DFT results

Compound	Space group	Case	Functional	Energy difference ΔE with respect to the Cmc21 arrangement having 44% dissimilar-atom pairs [meV atom⁻¹]
Ga2AlP3	Cmc21	Cmc21 order with 56% unlike pairs	GFN1-xTB (tight binding)	-7.486